crystal & symmetry & case & method & remark & result \\
\hline
Al4N2PSb & Pm & +1.5% uniaxial strain along [001] & SevenNet-0 (machine-learned potential) & - & volume per atom 16.6 Å3/atom \\
Au$_3$V & I4/mmm & - & SevenNet-l3i5 (machine-learned potential) & not the ground state; doubtful: it relaxed to a cell whose proportions differ from the given one's by over 8%; without LO-TO splitting & highest optical phonon frequency at Γ 168 cm^-1 \\
PtNiAs$_2$ & P$\bar{3}$m1 & - & HSE06 hybrid DFT & - & heat of formation -0.36 eV per atom \\
Pt$_3$ZrMg$_2$ & P4/mmm & - & optB86b-vdW & doubtful & mean density of states in a window of roughly ±0.2 eV centred on E$_F$ 0.487 states/eV per atom \\